Simulation summary

formula & symmetry & system & theory & remark & surface energy γ [J m-2] & experimental value \\
\hline
Mg2Ge2As3P & C2 & (210) surface & DFT-r2SCAN & - & 0.73 & - \\
Ba5Y8Zn4O21 & I4/m & (321) surface & r²SCAN+rVV10 & - & 1.41 & - \\
Bi3ScO6 & Ia-3, #206 & (110) surface plane & DFT-r2SCAN & - & 0.28 & - \\
benitoite-type BaTiGe3O9 & - & (10-10) surface plane & DFT-r2SCAN & may be polar & 1.25 & - \\
Ag2S & Cmcm, #63 & (102) surface plane & r²SCAN+rVV10 & - & 0.51 & - \\
Pd20Sb7 & R-3, #148 & (01-12) surface plane & r²SCAN+rVV10 & - & 1.49 & - \\
LaIr2Ge2 & P4/nmm, #129 & (100) surface plane & r²SCAN+rVV10 & - & 1.61 & - \\
Ga4GeSb2S & I-42m, #121 & (101) surface plane & r²SCAN+rVV10 & - & 0.71 & - \\
Mo & Im-3m, #229 & (110) surface plane & DFT-r2SCAN & - & 3.04 & Mo (bcc, Im-3m): mean surface energy 2.2 J/m² \\
FeGa8Si7O28 & P1, #1 & (10-1) surface plane & DFT-r2SCAN & - & 0.96 & - \\
Mg2ZrO4 & Imma, #74 & (211) surface plane & DFT-r2SCAN & - & 1.42 & - \\
Ca2SiS4 & Pnma & (010) surface & DFT-r2SCAN & - & 0.66 & - \\
Ni6AlGe & Fm-3m & (111) surface & DFT-r2SCAN & - & 1.93 & - \\
SrB2O4 & Pbcn, #60 & (010) surface plane & DFT-r2SCAN & - & 0.76 & - \\
tetragonal TiBe12 & - & (301) surface plane & DFT-r2SCAN & - & 2.60 & - \\
Na2In2SiS6 & Cc, #9 & (201) surface plane & DFT-r2SCAN & perhaps lowered by a distortion & 0.42 & - \\